{"formula": "α-cristobalite SiO2(101) with 4.9 single silanols per nm²", "case": "MoOCl4 adsorbed, 1.63 nm² cell, gas at 10 Pa", "xc": "transition-state theory on r2SCAN+rVV10", "remark": "not checked against measurements", "log10(equilibrium coverage) of the molecularly adsorbed species at 250 °C, as a fraction of sites and with reactions neglected": -5.3}
{"formula": "bare (110) face of tungsten", "case": "bis(tert-butylimido)bis(dimethylamido)molybdenum adsorbed on a full inhibitor layer of acetylacetone (enol) (bound by Hacac → C5H7O2* + ½ H2; 2.7 per nm²), lateral cell area 1.48 nm², under 10 Pa of gas", "xc": "transition-state theory on r2SCAN+rVV10", "remark": "not checked against measurements; with estimated vibrations", "log10(equilibrium coverage) of the molecularly adsorbed species at 250 °C, as a fraction of sites and with reactions neglected": -8.1}